Computed values

## LiTe in P1̄, no. 2
r2SCAN results
lattice constant a: 4.782 Å
cell parameter along the b axis: 4.941 Å
c-axis lattice parameter: 5.926 Å
density ρ: 4.014 g cm⁻³
average nearest-neighbor distance: 2.808 Å
average Te nearest-neighbor distance: 2.808 Å